DFT results

ZrTaFeAl3 [R3m]; LDA; E_f: -0.40 eV/atom
Ti5MoC3N3 [P3m1]; r2SCAN; E_f: -1.31 eV/atom
AgCaCoH6 [F-43m]; LDA; E_f: -0.42 eV/atom
TiOs2Ge [Fm-3m]; r2SCAN; E_f: -0.44 eV/atom
PtSiS3 [C2/m]; rev-vdW-DF2 (remark: doubtful: it includes the strain energy of another functional's geometry); E_f: -0.61 eV/atom
ordered Mo0.5W0.5Si2 [Cmmm]; rev-vdW-DF2; E_f: -0.33 eV/atom
Mn2W [C2/m]; AM05 (remark: doubtful: it includes the strain energy of another functional's geometry); E_f: 0.12 eV/atom
HfP2 [P6/mmm]; PET-OMAD-S (machine-learned potential); E_f: -0.30 eV/atom
Nb2AuB2 [Cmmm]; MS0 (remark: doubtful: it includes the strain energy of another functional's geometry); E_f: -0.57 eV/atom
Y3CuZn3Si2 [P-62m]; PET-OMat-S (machine-learned potential); E_f: -0.59 eV/atom
KBaSb [F-43m]; PBEsol; E_f: -0.76 eV/atom
In5AlAs3P3 [P3m1]; PET-MAD-S 1.6 (machine-learned potential); E_f: -0.40 eV/atom
ZrMo2C2 [Immm]; PBEsol; E_f: -0.43 eV/atom
Y3InO [Pm-3m]; r2SCAN; E_f: -1.61 eV/atom
Ca2BiSbO6 [R3]; r2SCAN; E_f: -2.23 eV/atom
In2Al2PSb2As [C2]; r2SCAN; E_f: -0.36 eV/atom
BaSrHfNbO6 [F-43m]; LDA (remark: doubtful: it includes the strain energy of another functional's geometry); E_f: -3.44 eV/atom
RuPt [P4/nmm]; r2SCAN; E_f: -0.04 eV/atom
SrHg2Si2 [I4/mmm]; r2SCAN; E_f: -0.05 eV/atom
Na2AgF3 [Immm]; RPA@r²SCAN; E_f: -2.29 eV/atom
Ti2Mo2N3 [C2/m]; HSE06 (remark: doubtful: it includes the strain energy of another functional's geometry); E_f: -1.04 eV/atom
Tl2In3P3S3 [Pm]; rSCAN (remark: doubtful: it includes the strain energy of another functional's geometry); E_f: -0.29 eV/atom
Ti3PtN [Pm-3m]; HSE06; E_f: -1.37 eV/atom
Ag2PbCdCl6 [R3]; LDA; E_f: -1.14 eV/atom
AgTaNb2W4 [C2/m]; r²SCAN+SOC; E_f: 0.23 eV/atom
Nb5Mo3C4 [Cm]; r²SCAN+D3(BJ)-ATM; E_f: -0.45 eV/atom
Ga3AlNAs3 [Cm]; PBEsol; E_f: -0.29 eV/atom
CaZrSb2 [R3m]; HSE06; E_f: -0.89 eV/atom
Mg3Pt2CuGa3 [P-62m]; r²SCAN+SOC; E_f: -0.52 eV/atom
MgAgCu2 [P4/mmm]; PBEsol; E_f: -0.04 eV/atom
InGa4As4Sb [Imm2]; LDA; E_f: -0.24 eV/atom
Ni2GeO6 [C2/m]; r2SCAN (remark: doubtful: it includes the strain energy of another functional's geometry); E_f: -1.15 eV/atom